Crystal; Symmetry; System; Method; Remark; Result
HfO2 on InGaZn4O7 (both amorphous); -; "Zn atom (bonded to 3 O at 1.99 to 2.06 Å and 1 N at 2.00 Å; bonded to the added N; 7.0 Å into the amorphous InGaZn4O7 from the interface) at N on O's site with added H (charge 0; 6.8 Å into the amorphous InGaZn4O7 from the interface) in a stack"; r²SCAN ΔSCF on HSE06 geometries; "atoms' shifts narrowly missed their lab check; one small model of the interface"; core-level Zn 2p binding-energy shift (relative to the same atom without the defect) -0.04 eV
hydroxylated m-HfO2(001) at a bridging OH coverage of 7.6 nm⁻²; -; "surface Hf atom (bonded to 6 O, and to N of the adsorbate; 1.1 Å below the adsorbate-free surface's top heavy atom) beside intact adsorbed N2H4, adsorption density 0.95 nm⁻²"; PBEsol ΔSCF on r²SCAN+rVV10 geometries; "its lab check passed, but had no case like this; its calibration, in a metal, may not carry over; less sure for a transition metal in a compound"; core-level Hf 4f7/2 binding energy (from the vacuum level of the adsorbate-free surface, calibrated to one measured line) 20.99 eV
In-Ga-Zn oxide (amorphous, 1:4:1 metal atomic ratio); -; O atom (bonded to 2 Ga and 1 Zn at 1.87 to 2.04 Å), pristine, quenched model 5; LAK on r²SCAN geometries; "such values missed their lab check; a learned potential made the glass"; quadrupole coupling C_Q of ¹⁷O -3.22 MHz
an extra Zn atom in amorphous Ta40W35Si25; -; relaxed from the largest voids, mean over sites; RPBE on r²SCAN geometries; "not checked against measurements; a learned potential made the glass; the glass settled further at some sites"; solution energy (against bulk Zn) 0.91 eV
amorphous InGaZnO4 with 6.9 OH per nm²; -; "band of the rock of CH2 bonded to C and N (mixed with the rock of CH3 bonded to C; the higher in wavenumber of 2 such; one mode per cell) at the reacting site before the step O-SiH2(NEt2)* + H2O → O-SiH2(OH)* + HNEt2 (earlier: SiH2(NEt2)2 binds at O-H and loses NEt2 as HNEt2), 1.2 nm² cell"; r²SCAN+rVV10; "such values missed their lab check in r2SCAN+rVV10; one small patch, and a learned potential made the glass"; harmonic wavenumber 1223 cm-1
cubic BAs; F-43m; Be on B's site next to C on As's site, in its lowest form at each charge; DFT-HSE06; "the pair may not be bound; not checked against measurements"; "relaxation volume (charge -2, Fermi level at the valence band top) -10.7 Å³; relaxation volume (charge -2, Fermi level at the conduction band bottom) -8.6 Å³; slope of the formation energy with tensile biaxial strain in the (001) plane (charge -2, Fermi level at the valence band top) 149 meV/%; slope of the formation energy with tensile strain under uniaxial stress along [110] (charge -2, Fermi level at the valence band top, minimum over orientations) 62 meV/%; slope of the formation energy with tensile strain under uniaxial stress along [110] (charge -2, Fermi level at the valence band top, maximum over orientations) 84 meV/%"
F/W(110) at a coverage of 4.7 atoms/nm²; -; recoil ejection of W from the surface, kick along the outward normal to W, 10 W-W and 1 W-F bonds to the surface, 1.59 Å below the highest atom, 0.85 nm² cell at 0 K; r²SCAN molecular dynamics; "this method missed its lab check on differences between elements' cohesive energies; the free atom's calculated spin isn't the real one's; it probably has to squeeze past another atom"; "threshold recoil energy 11.1 eV; ratio of the threshold recoil energy to the frozen-atom removal energy 1.17"
β-Si3N4(0001) with 6.0 NH2 and 6.0 NH per nm²; -; band of the antisymmetric N-H stretch of hydrogen-bonded NH2 bonded to Si (one mode per cell) at the reacting site after the step N-H* + Si(nPr)(OMe)3 → N-Si(nPr)(OMe)2* + MeOH, 1.5 nm² cell; rev-vdW-DF2; the product may have lower forms; mean length of the stretching bonds 1.021 Å
clean diamond(100)-(2×1) surface with symmetric dimers; -; "surface C atom (bonded to 3 C, and to Cl of the adsorbate; 0.1 Å above the adsorbate-free surface's top heavy atom) beside intact adsorbed MoO2Cl2, adsorption density 0.99 nm⁻²"; r²SCAN on r²SCAN+rVV10 geometries; partly dissociated, with a bond stretched by over 18%; "Bader charge of C (ground state) 0.04 e; Bader charge of C (with the core hole, counting its charge) -0.78 e"
otherwise clean (110)-oriented GaSb surface; -; "reaction PH2* → PH* + H* (decomposition of an adsorbed fragment; the group's H moves to a surface Sb atom that is three or more bonds from its site, and its P atom bonds to a surface Ga atom that is two bonds from its site) at two bonded surface atoms (Ga-PH2 and Sb-H), 1.58 nm² surface cell"; r²SCAN+rVV10; the surface rearranged as it relaxed; "zero-point correction to the activation barrier -0.09 eV; zero-point correction to the reaction energy -0.04 eV"
short-circuited Ir(111)/Hf0.5Zr0.5O2(111)/Ir(111) capacitor with the film in the ferroelectric Pca2_1 phase; -; 6 cation planes thick, ordered alloy, fcc Ir strained to fit the film, abrupt single-domain model, polarization counted from cubic fluorite, with 1/2 F added for each outermost cation at its top interface, polarized away from the top interface; r²SCAN+rVV10; not checked against measurements; "out-of-plane zero-field polarization of the structure in the film's middle (counted from cubic fluorite) 30.5 μC/cm²; electric displacement field in the film's middle 30.4 μC/cm²; out-of-plane strain in the film's middle (relative to the bulk at the same in-plane lattice) 0.0 %; mean out-of-plane polar cation-anion offset in the bulk 0.17 Å"
protonolysis reaction SiH3CH3(g) + H2(g) → SiH4(g) + CH4(g); -; -; ωB97X-D3(BJ); -; "activation entropy at 298 K and 1 bar (from separated reactants, singlet path) -110.2 J/(mol K); zero-point contribution to the activation enthalpy (from separated reactants, singlet path) 11.1 kJ/mol"
gaseous SOI2; -; name: diiodooxosulfur; binary-encounter-Bethe (BEB) theory on Hartree-Fock orbitals with an ωB97M-V threshold; not checked against measurements; "total electron-impact ionization cross section at 10 eV 0.0769 Å²; total electron-impact ionization cross section at 12 eV 1.06 Å²"
Lu2Ni2In; #65; cell chosen so that a < b; DFT-PBEsol; -; "lattice constant a 3.8088 Å; lattice constant b 13.8355 Å; lattice constant c 3.5339 Å"
H-covered AlN(000-1); -; neutral B atom on Al's site, H on three top atoms in four, 1.00 nm² cell; r²SCAN+rVV10; -; "mean length of the B atom's bonds to the host (in the second atomic layer) 1.63 Å; mean length of the B atom's bonds to the host (in the fourth atomic layer) 1.67 Å; mean length of the B atom's bonds to the host (in the sixth atomic layer) 1.68 Å"
AlN(10-10) surface passivated with one fluorine atom on every top-layer aluminum and one hydrogen atom on every top-layer nitrogen; -; "etch step *Al + *NH2 + HBr(g) → *Al-Br + NH3(g) (HBr turning NH2 into NH3; once the site has reacted with 1 HBr), 0.93 nm² surface cell"; RPBE//r²SCAN+rVV10; "not checked against measurements; includes a rearrangement after desorption; includes the relief of any strain from the step before; the reference surface relaxed to a lower form"; desorption energy of the gaseous product -2.57 eV
Si-Cl bond scission by HF in the halogen-etched Si model cluster Si(SiH3)3-Cl in water; -; associative attack at 1 molar etchant, with 4 more water molecules included explicitly; ωB97M-V/SMD//B3LYP-D4; this method missed its lab check; "electronic energy of the reactant complex relative to the separated reactants -30.1 kJ/mol; electronic energy of the first transition state relative to the separated reactants (Si-F forms and H transfer) -26.8 kJ/mol; electronic energy of the intermediate relative to the separated reactants (adduct) -58.4 kJ/mol; electronic energy of the second transition state relative to the separated reactants (Si-Cl breaks) -42.0 kJ/mol; electronic energy of the product complex relative to the separated reactants -76.7 kJ/mol"
cubic ZnSe; -; point defect Pb_{Zn}, μ_tot(q = +1) = 1 μB, μ_tot(q = 0) = 0 μB; DFT-HSE06; such energies were too low in their lab check; "vertical emission energy if radiative (electron capture at charge +1) 1.18 eV; vertical photoionization energy (electron release from charge 0) 1.81 eV; vertical emission energy if radiative (hole capture at charge 0) 0.62 eV; vertical photoionization energy (hole release from charge +1) 1.24 eV"
MgSiO3 in non-crystalline form; -; reaction Si-O + HBr → Si-Br + H-O of one molecule with one Si-O bond, lowest identified by screening such bonds; rev-vdW-DF2 on r²SCAN+rVV10 geometries; "barely checked against measurements; a learned potential made the glass; probably about 0.2 eV too low, to judge by coupled cluster on molecules; the search is unsure in glasses with a metal; the molecule may have easier ways to react; a higher saddle may lie on the way"; transition-state energy (relative to the free gas and the empty glass) 1.21 eV
reaction Mo(C6H6)2* → Mo(cyclo[CCHCHCHCHCH])(C6H6)* + H* on Si-terminated tetragonal MoSi2(112) precovered with 4.8 I per nm²; -; surface cell area 1.65 nm²; harmonic transition-state theory on optB88-vdW//rev-vdW-DF2; "the same calculation in rev-vdW-DF2 missed its lab check on clean surfaces' barriers; the surface itself rearranges; the layer rearranges into a higher form than its reference, and a lower one may exist; any barrier to entering the layer is left out; only an estimate, as no saddle converged; may be too fast, as any rise to the separated fragments isn't counted"; log10 of the reaction probability per collision from the gas (300 °C, if the layer doesn't block it) -4.5
3C-SiC; F-43m; Co on Si's site, 3C polytype, charge 0, spin 1/2, about Cs symmetry, nucleus: Si with 4 C at 1.88 to 1.90 Å, 3.08 Å from the atom with the most spin, mean of 2 alike, the lower in isotropic coupling's size of 2 such; DFT-HSE06; the isotropic part lacks core polarization; "principal ²⁹Si hyperfine value (smallest in size) -8.33 MHz; principal ²⁹Si hyperfine value (middle in size) -9.56 MHz; principal ²⁹Si hyperfine value (largest in size) -11.4 MHz"
OH/H-terminated Ge(100)-(2×1) (one of each per dimer, all OH on the same side of the dimer row); -; "F atom (in F5W; bonded to W) of the adsorbed product of the step O-H* + WF6 → O-WF5* + HF, adsorption density 0.78 nm⁻²"; r²SCAN on r²SCAN+rVV10 geometries; the product may have lower forms; Bader charge of F (ground state) -0.62 e
OH/H-terminated Si(100)-(2×1) (one of each per dimer, all OH on the same side of the dimer row); -; "C atom (in C10H10Ni; bonded to H, 2 C and Ni; one of 8 alike) of reacted NiCp2 (inserted into a surface Si-Si bond), adsorption density 0.85 nm⁻²"; HSE06 ΔSCF on r²SCAN+rVV10 geometries; "its lab check passed, but had no case like this; the surface is metastable, as it has a lower form; other products may be lower"; core-level C 1s binding energy (from the vacuum level of the adsorbate-free surface, calibrated to one measured line) 289.20 eV
amorphous In-Ga-Zn oxide (In:Ga:Zn = 1:1:4); -; "Zn atom (bonded to 4 O; 3.12 Å from the defect) at interstitial H (charge +1; as a hydroxyl; nearest metals Zn at 2.3 Å, Ga at 2.6 Å, Ga at 2.7 Å, In at 2.9 Å and Zn at 2.9 Å)"; HSE06 on r²SCAN geometries; "such values missed their lab check; a learned potential made the glass"; quadrupole coupling C_Q of ⁶⁷Zn -18.0 MHz
wurtzite GaN; -; (Al_{Ga} + V_{Ga}) complex, μ_tot(q = -2) = 1 μB, μ_tot(q = -3) = 0 μB; DFT-HSE06; "from an extrapolated curve; such barriers missed their lab check, and real ones can be far lower"; classical capture barrier from the configuration-coordinate curves (hole capture at charge -3) 1.68 eV
one O2 molecule on free-standing monolayer h-BN with a four-atom hole (one N and its three neighbours) whose 6 rim atoms each carry one H; -; at the transition state for passing through; HSE06-D3(BJ) on r²SCAN+rVV10 geometries; -; "net spin moment 2 μB; theoretical gap between the filled and empty levels at Γ (in a periodic sheet of 74 atoms) 1.68 eV"
reaction CH3OH* → CH3* + OH* on Mo(110) precovered with 1.7 PhEt per nm²; -; 1.75 nm² cell, PhEt: ethylbenzene; harmonic transition-state theory on r²SCAN+rVV10//rev-vdW-DF2; "the same calculation in rev-vdW-DF2 missed its lab check on clean surfaces' barriers; the search may have missed a lower arrangement of the layer"; "log10 of the forward rate constant in s⁻¹ (200 °C) 3.7; log10 of the forward rate constant in s⁻¹ (300 °C) 5.5; log10 of the forward rate constant in s⁻¹ (400 °C) 6.7; log10 of the backward rate constant in s⁻¹ (300 °C, per site at unit coverages) -13.7; log10 of the reaction probability per collision from the gas (300 °C, if the layer doesn't block it) -4.8"
tetragonal SrTiO3; -; point defect Mn_{Ti}, charge -1, spin 2, about C1 symmetry, nucleus: O with 1 Ti at 1.83 Å, 1 Mn at 2.09 Å and 4 Sr at 2.65 to 2.82 Å, 2.09 Å from the atom with the most spin, mean of 2 alike; DD-PBE0 on HSE06 geometries; some of the distortion may be the host's own; "isotropic ¹⁷O hyperfine coupling a -16.5 MHz; axial ¹⁷O hyperfine coupling b (A∥ = a + 2b) -1.86 MHz; quadrupole coupling eQVzz/h of ¹⁷O -0.40 MHz; net spin on the atom (in its Voronoi cell) 0.063 electrons"
corundum-type Ga2O3; -; point defect Sr_{Ga}; DFT-r2SCAN; -; "distance from the Sr atom to its nearest neighbour, O (charge +3) 2.27 Å; displacement of the Sr atom from the lattice site (charge +3) 0.69 Å; distance from the Sr atom to its nearest neighbour, O (charge 0) 2.21 Å; displacement of the Sr atom from the lattice site (charge 0) 0.45 Å; distance from the Sr atom to its nearest neighbour, O (charge -1) 2.21 Å; displacement of the Sr atom from the lattice site (charge -1) 0.40 Å"
an extra Sn atom in organosilicate glass (SiCOH) with one methyl group to each Si; -; charge +2, Fermi level at mid-gap, mean over cells' lowest sites; HSE06 on r²SCAN geometries; "not checked against measurements; the glass is a bond-switching model"; solution energy (against a free Sn atom) 0.90 eV
clean TiC(100) surface; -; etch step SF6(g) → 2 F (each on 1 Ti) + SF4 (on 1 Ti), where the SF4 is held only through its F, with no bond from its S to the surface (SF6 breaking its S-F bond), 1.21 nm² surface cell; transition-state theory on r²SCAN+rVV10; "not checked against measurements; a lower path may exist"; "log10 of the rate of crossing the barrier in s⁻¹ (from the gas at 1 Torr, per free site, 25 °C) 3.2; log10 of the rate of crossing the barrier in s⁻¹ (from the gas at 1 Torr, per free site, 250 °C) 3.4; log10 of the rate of crossing the barrier in s⁻¹ (from the gas at 1 Torr, per free site, 600 °C) 3.8; log10 of the rate constant of crossing the barrier in s⁻¹ (from the adsorbed state, 25 °C) 9.1; log10 of the rate constant of crossing the barrier in s⁻¹ (from the adsorbed state, 250 °C) 11.1; log10 of the rate constant of crossing the barrier in s⁻¹ (from the adsorbed state, 600 °C) 12.2"
amorphous In-Ga oxide (In:Ga = 1:5); -; "O atom (neighbours Ga at 1.82 Å (which has 4 O), Ga at 1.85 Å (4 O), Ga at 1.91 Å (4 O); 2.44 Å from the defect) at an O vacancy (charge +2; the missing O was bonded to 3 Ga; nearest metals Ga at 2.1 Å, Ga at 2.4 Å, Ga at 3.0 Å, Ga at 3.1 Å and Ga at 3.6 Å)"; HSE06 ΔSCF on r²SCAN geometries; "not checked against measurements; a learned potential made the glass; includes a lasting rearrangement of the glass; without the cell's charged background, about 0.2 eV higher per unit of positive charge"; core-level O 1s binding-energy shift (relative to its element's mean in the defect-free film) 0.87 eV